formula & space group & functional & result \\
\hline
cubic SrPbCrNbO₆ & F-43m, cubic & PBE & largest local spin magnetic moment μ_spin 2.658 Bohr magnetons \\
tetragonal Pb₃ZrHf₂O₉ (lead zirconium hafnium oxide) & P4/mmm, tetragonal & SevenNet-l3i5 (machine-learned potential) & ΔHf -2.49 eV per atom \\